Formula; Symmetry; Functional; Mean atomic volume [Å^3/atom]
AlGa7Sr2; P-4m2; r2SCAN meta-GGA; 21
KO8W2Yb; C2/c; r2SCAN meta-GGA; 13